Simulation summary

Task: estimate the r2SCAN+rVV10 result for amorphous La50Bi24Hf21Pb5 oxide (remark: a learned potential made the glass).
Answer: mass density (ρ) 7.539 g/cm3, Young's modulus 72.4 GPa, mean cation coordination number 5.95, average bond length 2.351 Å and formation energy E_f -3.06 eV per atom

Task: estimate the r2SCAN+rVV10 result for amorphous P0.09Te0.4Se0.51 (remark: a learned potential made the glass).
Answer: mass density (ρ) 4.845 g/cm3, Young's modulus 16.6 GPa, mean number of nearest neighbours 2.20, average bond length 2.527 Å and formation energy E_f 0.0785 eV per atom

Q: What does r2SCAN+D3 give for amorphous Ge0.13Si0.07S0.8 (remark: a learned potential made the glass)?
A: The calculated bandgap without tail states is 2.59 eV.

Q: What does DFT (r2SCAN) give for amorphous SiYBOxNy (Si:Y:B = 45:35:20, O:N = 80:20) (remark: a learned potential made the glass)?
A: The total dielectric constant (electronic + ionic) is 9.82.

Q: What does DFT (r2SCAN) give for amorphous Si0.45Y0.36Al0.19O1.725 (remark: a learned potential made the glass)?
A: The energy of formation is -3.274 eV per atom.

Task: estimate the DFT (r2SCAN) result for amorphous Si49H33N18 at 2.027 g/cm³ (remark: a learned potential made the glass).
Answer: total dielectric constant (electronic + ionic) 9.13

Q: What does DFT (r2SCAN) give for amorphous Zn0.69W0.19Sn0.12O1.5 (remark: a learned potential made the glass)?
A: The total dielectric constant (electronic + ionic) is 16.5.

Q: What does r2SCAN+rVV10 give for amorphous SiBAlOxNy (Si:B:Al = 57:31:12, O:N = 85:15) (remark: a learned potential made the glass)?
A: The mass density (ρ) is 2.348 g/cm3, the Young's modulus is 77.5 GPa, the mean cation coordination number is 3.71, the average bond length is 1.601 Å and the formation energy E_f is -2.52 eV per atom.